Within DFT (PBEsol), tetragonal ordered Hf0.5Zr0.5NbO4 (I-42m, no. 121) is found to have an energy of mixing ΔE_mix (reference states: ZrNbO4 and HfNbO4, both in space group P-4m2) of 0.015 meV atom⁻¹.